BeSiCTe (R3m, rhombohedral), 2D form, 2 ML
functional: DFT (LDA)
calculated band gap: 0.00 eV

ordered Mg0.75Zn0.25O (Pm-3m, cubic)
functional: MACE-MPA-0 (machine-learned potential)
energy of mixing from MgO and ZnO in the Fm-3m structure: -6.928 meV/atom

PdPtGeSi (Pm)
functional: DFT (PBE)
volume: 16.1 Å³ per atom

Bi2Sb2Se3Te3 (Cm), sheet, 2 layers
functional: r2SCAN+rVV10
remark: doubtful
electron affinity: 5.17 eV

Ga2InAl3P2Sb4 (C2, monoclinic)
functional: PET-MAD-S 1.6 (machine-learned potential)
volume: 26.9 Å³ per atom

Na3Bi (Fm-3m), (110) surface, 13.4 Å film
functional: DFT (PBE)
work function: 3.52 eV

Mo2TaN3 (R32, rhombohedral)
functional: DFT (PBE)
remark: doubtful: it includes the strain energy of another functional's geometry
energy of mixing from MoN and TaN in the P-6m2 structure: -2.457 meV/atom

HfTi2CN2 (P3m1, trigonal), Na-on-Hf substitution, 1 out of 4
functional: PET-OMat-S (machine-learned potential)
substitution energy: 4.07 eV

(11-20)-oriented ordered InP0.5Sb0.5 surface (R3m, rhombohedral), 8.9 Å thick film
functional: DFT (PBEsol)
remark: doubtful: it includes the strain energy of another functional's geometry
surface energy: 0.46 J/m²

ZnMgCd2S3Te (Pm, monoclinic), neutral vacant Cd site (next to 3 S and 1 Te), 32-site supercell, all Δμ = 0 relative to the elemental phases
functional: PBEsol+D3(BJ)
remark: doubtful: it includes the strain energy of another functional's geometry
formation energy: 3.56 eV

(11-20)-oriented CdPbSSe surface (R3m, rhombohedral), 6.1 Å thick film
functional: DFT (PBEsol)
ionization potential: 5.19 eV

FeTeSe (Pmn21, orthorhombic)
functional: AM05
calculated band gap: 0.17 eV

BAl5N6 (R3, rhombohedral), neutral vacant B site, 48-atom host supercell
functional: DFT (PBE)
net spin moment of the cell: 3 μB
largest spin moment on one atom: 0.406 μB

(110)-oriented Al2CuIr surface (Cmme, orthorhombic), 6.5 Å thick film
functional: SevenNet-l3i5 (machine-learned potential)
surface energy: 1.25 J/m²

Ba2ZrNbO6 (P4/mmm), N substituting for O (next to 2 Nb), 1 in 24
functional: DFT (PBE)
density of states within about 0.4 eV of the Fermi level: 0.180 states/eV per atom

AgRu (P-6m2), (11-20) surface, 8.1 Å film
functional: DFT (PBEsol)
work function: 4.48 eV

(11-20)-oriented In2NAs surface (P3m1, trigonal), 3.9 Å thick film
functional: DFT (PBEsol)
electron affinity: 3.78 eV

(110)-oriented thortveitite-type magnesium pyroarsenate surface, 10.2 Å thick film
functional: DFT (PBEsol)
remark: doubtful: the cells may differ in a second way, such as a distortion that only some of them made, so their differences needn't come from the stated change
surface energy: 0.57 J/m²

Pb3GeSn2 (P3m1, trigonal)
functional: DFT (PBE)
volume: 38.2 Å³ per atom

α-TiNBr (Pmmn), sheet, 1 layer
functional: DFT (LDA)
calculated smallest direct gap: 0.511 eV

LiCuHgI4 (P222)
functional: PBE+D3(BJ)
bulk modulus: 20 GPa

MgSO4 (Cmcm), neutral O vacancy (3-fold site), 36-atom cell, from the pure elements
functional: DFT (r2SCAN)
formation energy: 3.77 eV

Hf3S3Te2Se, sheet
functional: DFT (PBE)
mean distance to the nearest neighbour: 2.647 Å
height between the outermost atoms: 3.232 Å
lattice constant a: 6.545 Å
mean distance from Te to its 3 nearest neighbours: 2.907 Å
mean distance from Se to its 3 nearest neighbours: 2.686 Å

GeBi2S2Te2, As-on-S substitution (6-fold site) in a sheet, 1 out of 8
functional: SevenNet-l3i5 (machine-learned potential)
substitution energy: 0.86 eV